baddeleyite-type HfO<sub>2</sub>, H in an interstitial position neighboring a N-for-O substitution (H<sub>i</sub>–N<sub>O</sub>), in its lowest form at each charge
functional: HSE06
remark: not checked against measurements
formation energy relative to the unstrained crystal at -1.5% hydrostatic volume strain, charge +2, Fermi energy at the valence band edge: 52 meV
formation energy relative to the unstrained crystal at +1.5% hydrostatic volume strain, charge +2, Fermi energy at the valence band edge: -73 meV
formation enthalpy change of the defect in charge state +2 with -2% equibiaxial strain in the (001) plane, Fermi energy at the valence-band edge: -21 meV
formation enthalpy change of the defect in charge state +2 with +2% equibiaxial strain in the (001) plane, Fermi energy at the valence-band edge: -97 meV
formation energy relative to the unstrained crystal at -1% strain under [100] uniaxial stress, charge +2, Fermi energy at the valence band edge: -26 meV
formation energy relative to the unstrained crystal at +1% strain under [100] uniaxial stress, charge +2, Fermi energy at the valence band edge: 25 meV

4H-SiC (P63mc), Ag on Si's site, in its lowest form at each charge
functional: HSE06
remark: the spin is unsure; not checked against measurements
formation energy relative to the unstrained crystal at -1.5% hydrostatic volume strain, charge -1, Fermi energy at the valence band edge: 201 meV
formation energy relative to the unstrained crystal at +1.5% hydrostatic volume strain, charge -1, Fermi energy at the valence band edge: -198 meV
formation enthalpy change of the defect in charge state -1 with -2% equibiaxial strain in the (001) plane, Fermi energy at the valence-band edge: 231 meV
formation enthalpy change of the defect in charge state -1 with +2% equibiaxial strain in the (001) plane, Fermi energy at the valence-band edge: -442 meV
strain-induced shift in formation energy for the lowest-energy defect orientation, uniaxial stress along [100], -1% strain, q = -1, E<sub>F</sub> = E<sub>VBM</sub>: -7 meV
strain-induced shift in formation energy for the lowest-energy defect orientation, uniaxial stress along [100], +1% strain, q = -1, E<sub>F</sub> = E<sub>VBM</sub>: -107 meV

Si, O in an interstitial position neighboring C in an interstitial position (O<sub>i</sub>–C<sub>i</sub>), in its lowest form at each charge
functional: HSE06
formation energy relative to the unstrained crystal at -1.5% hydrostatic volume strain, charge +1, Fermi energy at the valence band edge: 156 meV
formation energy relative to the unstrained crystal at +1.5% hydrostatic volume strain, charge +1, Fermi energy at the valence band edge: -149 meV
change in defect formation energy at -2% biaxial strain in the (001) plane, most favorable orientation, charge state +1, Fermi level at the VBM: 4 meV
change in defect formation energy at +2% biaxial strain in the (001) plane, most favorable orientation, charge state +1, Fermi level at the VBM: -257 meV
strain-induced shift in formation energy for the lowest-energy defect orientation, uniaxial stress along [110], -1% strain, q = +1, E<sub>F</sub> = E<sub>VBM</sub>: 24 meV
strain-induced shift in formation energy for the lowest-energy defect orientation, uniaxial stress along [110], +1% strain, q = +1, E<sub>F</sub> = E<sub>VBM</sub>: -119 meV